Computed values

At the r2SCAN level, BaLiTl4 in Cmcm, No. 63 shows a ρλ figure of merit along the worst transport axis of 24.2 ×10⁻¹⁶ Ω m². At the r2SCAN level, GaGeSc2 in P21/m, No. 11 shows a Ge quadrupolar coupling magnitude of 19.5 MHz and a highest pure quadrupole resonance frequency of germanium of 3.24 MHz. At the r2SCAN level, Co3Cu2Ho in P6/mmm, No. 191 shows a hyperbolic window width of 0.00 eV and a mean imaginary part of the interband dielectric function from 800 to 2500 nm of 41. At the r2SCAN level, MgBeO2 in Pna21 shows a mean Bader basin volume V_Bader of Mg of 4.9 Å^3, a mean Bader basin volume V_Bader of Be of 1.4 Å^3 and a mean Bader basin volume V_Bader of O of 14.9 Å^3. At the r2SCAN level, BaIn2Pd2 in I4/mmm, No. 139 shows a mean Bader basin volume V_Bader of Ba of 26.9 Å^3, a mean Bader basin volume V_Bader of Pd of 24.6 Å^3 and a mean Bader basin volume V_Bader of In of 23.9 Å^3. According to r2SCAN+U, Cs2Cu2IrO6 in R-3m, No. 166 has a DOS at EF of 0.34 per eV per atom. According to r2SCAN, Cu4HfZn4 in I4/mmm, No. 139 has a reflectance at a wavelength of 450 nm of 58 %, a reflectance at a wavelength of 550 nm of 61 %, a reflectance at a wavelength of 633 nm of 62 % and a reflectance at a wavelength of 650 nm of 62 %. According to r2SCAN+rVV10 shifted to the HSE06 gap, C26H24CoN10O4S4 in P-1, No. 2 has an index of refraction at 45° to the b-axis for a wavelength of 589 nm of 1.66, a refractive index at 589 nm in a direction 24° from the a axis of 2.02 and an index of refraction at 589 nm for light polarized 23° from the c-axis of 2.41. At the r2SCAN level, Ge4N3Sc10 in I4/mmm, No. 139 shows a V/N of 17.2 Å^3/atom. At the r2SCAN+rVV10 level, C12H15ClN4O7 in P-1 shows an n-type DOS effective mass of 6.6 m_e, a NC (300 K) of 4.3e+20 cm^-3, a splitting between the lowest and second-lowest conduction bands of 0.08 eV, an effective hole mass of 27 m_e, a valence band DOS mass of 13 m_e and a NV (300 K) of 1.2e+21 cm^-3. According to HSE06, PSbSr3 in Pnma, No. 62 has a calculated band gap of 1.64 eV. At the HSE06 level, K4Cu3Cl10 in I4/mmm shows a calculated band gap of 0.00 eV.